First-principles data

According to r2SCAN+U, NaLaTaVO6 (Pc) has a shear elastic modulus of 84 GPa and a Young's modulus of 215 GPa. At the r2SCANh level, MnV5O12 (C2) shows a crystallographic density D_x of 4.81 g/cm3 and a formation energy with respect to competing phases of 23 meV/atom. According to r2SCAN+U, Sr3PbCu8O8 (P-1) has an E_form of -1.40 eV per atom. At the DD-RSH-CAM level, MgSi3C2N2 (Pmn21) shows a calculated excess of the smallest direct bandgap over the fundamental bandgap at the DD-RSH-CAM level of 0.24 eV. According to r²SCAN, LuZrHgTl5 (P4/mmm) has a volume of 24.5 A^3/atom. At the r2SCAN+rVV10 level, Ba5Pd4Cu4 (Pmma) shows a magnetization M of 0.00 μB per atom. According to r2SCAN+rVV10, AgHgInS3 (C2221) has an E_form of -0.43 eV per atom. At the r²SCAN level, YAlF6 (R-3) shows a crystallographic density D_x of 3.26 g/cm3, a formation energy with respect to competing phases of 42 meV/atom and an energy of cohesion of 5.76 eV per atom. According to r2SCAN+U, CrTi2V2O8 (Pc) has a largest local moment of 2.39 μB, a net magnetization of 0.09 T and an energy gain of the FM state over the most stable alternative spin configuration of -52 meV per magnetic atom. At the r2SCAN+rVV10 level, PbInTeI (R3m) shows a volume of 37.0 A^3/atom. At the r2SCAN+U level, Pt2TiO6 (P42/mnm) shows an average linear thermal expansion coefficient at 300 K from r2SCAN+U in the full quasi-harmonic approximation of 3.3 ppm/K, a percentage of the positive CTE contribution offset by negative-Grüneisen modes at 300 K (r2SCAN+U) of 10 % and a phonon thermal conductivity over coefficient of linear thermal expansion (κ_ph/α) at 300 K from r2SCAN+U of 9.15 MW/m. At the r2SCAN+rVV10 level, a (0 1 0)-oriented Cs4HgCdSn2 surface (Pmma) (alternative termination) (remark: may be polar) shows a specific surface energy of 0.40 J m⁻².